Simulation summary

threefold-coordinated Si atom with one dangling bond and three O neighbours, near the interface between SiO2 and Si(001), 3.1 Å into the amorphous SiO2 from interface 1, total charge 0, reaction: Si• + H2O → Si-OH + H by r2SCAN + harmonic transition-state theory (remark: one path at one site in one model; the bonds that change differ from those named; the released atom ends up bonded, not free; only H's modes are counted; no tunnelling; not checked against measurements) → kinetic isotope effect on the reverse rate, hydrogen over deuterium (at 125 °C) 3.4, kinetic isotope effect on the reverse rate, hydrogen over deuterium (at 400 °C) 2.1
C dangling-bond centre (C adatom, hollow site, three Si neighbours) near the SiO2 interface of polar-face 4H-SiC, model 3, 0.5 Å into the amorphous SiO2 from interface 1, the Si face, (0001), of 4H-SiC against SiO2, total charge 0, reaction: C• + H2 → C-H + H by r2SCAN + harmonic transition-state theory (remark: one path at one site in one model; the products have a lower arrangement; only H's modes are counted; no tunnelling; the same calculation in HSE06 missed its lab check) → kinetic isotope effect on the reverse rate, hydrogen over deuterium (at 125 °C) 2.2, kinetic isotope effect on the reverse rate, hydrogen over deuterium (at 400 °C) 1.8